DFT results

monoclinic HgCuNaGeS4 in C2 / SCAN (remark: doubtful: it includes the strain energy of another functional's geometry) / formation energy referenced to the I-42m phases of Na2HgGeS4 and Cu2HgGeS4: 17.59 meV atom⁻¹